First-principles data

the gas-phase reaction MoO2Br2 + SiF(OSiH3)3 → MoO2BrF + SiBr(OSiH3)3 (second reactant: a molecular model of a fluoride; surface modeled: silica) was studied in transition-state theory with Eckart tunneling on ωB97M-V//ωB97X-D3(BJ) (remark: not checked against measurements), where its decadic logarithm of the reaction rate constant in cm³ per molecule per second at 100 °C in the high-pressure limit equals -31.9, its decadic logarithm of the reaction rate constant in cm³ per molecule per second at 200 °C in the high-pressure limit equals -28.7, its decadic logarithm of the reaction rate constant in cm³ per molecule per second at 300 °C in the high-pressure limit equals -26.6 and its decadic logarithm of the reaction rate constant in cm³ per molecule per second at 400 °C in the high-pressure limit equals -25.1.
Within r²SCAN+rVV10//rev-vdW-DF2, the NH₂* + O* → NH* + OH* step on the (101̄5) surface of Ru (remark: the same calculation in rev-vdW-DF2 missed its lab check) is found to have an activation barrier with respect to the separately adsorbed reactants of 1.61 eV.
Within transition-state theory on optB88-vdW//r²SCAN+rVV10, the reaction Ru(C5H5)* + H2 → RuH* + CpH on methylated amorphous SiO2 (a model of SiOCH), with 2.8 Si-CH3 and 1.4 OH per nm², carrying the product of O-H* + RuCp2 → O-Ru(C5H5)* + CpH (1.45 nm² cell, gas at 10 Pa) (remark: not checked against measurements; a lower path may exist; a spin crossing wasn't calculated; its electronic state is in doubt; one patch of a glass that a learned potential made; the slab may have a lower form; with estimated vibrations) is found to have an Arrhenius activation energy referenced to the adsorbed state at 250 °C of 1.35 eV, a base-10 logarithm of the unimolecular rate constant from the adsorbed state in s⁻¹ at 250 °C of 0.2, a log10 of the backward rate constant (s⁻¹) at 250 °C of 3.6 and a log10(r_fwd / s⁻¹) per site at 250 °C, reverse reaction neglected of -7.5.
Within r²SCAN+rVV10, EtSH adsorbed on Si(111), with one H on each top Si atom (coverage 0.87 per nm², intact) is found to have a shortest nonbonded H···H distance between adsorbate and surface of 2.31 Å.
A Sn–O defect pair (Sn_Hf–Oᵢ) in baddeleyite-type HfO₂ (charge +1, C1 symmetry, local vibrational mode: the only one, mainly a stretch of O-O) was studied in r2SCAN meta-GGA, where its mode kinetic energy fraction on O at 1.40 Å from the defect's O equals 0.53 and its mode kinetic energy fraction on the defect O equals 0.44.
One H2 molecule in amorphous InGaZnO4 (at one cell's lowest site, centred 2.14 Å from the nearest atom of the undisturbed glass, closest contact H to O 1.84 Å) was studied in r²SCAN+rVV10 (remark: not checked against measurements; a learned potential made the glass; for the intact gas, which may also react with the glass; the energy may include a settling of the glass), where its solution energy E_sol (gas-phase reference, negative = bound) equals 0.30 eV and its zero-point vibrational energy (ZPVE) correction to the solution energy equals 0.16 eV.
wurtzite-type AlN with gadolinium substituted on 33.3% of the cation sites ((0001) film at -1% biaxial strain, one quasi-random Al32Gd16N48 cell, uniform polarization reversal through the layered hexagonal structure) was studied in DFT-LDA, where its spontaneous polarisation along c, taken as half the switched charge equals 114.6 μC/cm2.
Within r2SCAN meta-GGA, Ti on Hf's site in a stack of monoclinic HfO2(001) between Ti3AlC(001) electrodes (3.0 Å from the electrode's outer plane at interface 1, at a site bonded to 6 O, 7.5×10¹³ per cm²) (remark: one site in one model; not checked against measurements) is found to have a formation energy at the electrode's Fermi level (against hcp Ti and hcp Hf) of 0.83 eV.